MACE-MPA-0 (machine-learned potential) run on ScPt5As (P4/mmm) finished: volume = 16.5 Å³/atom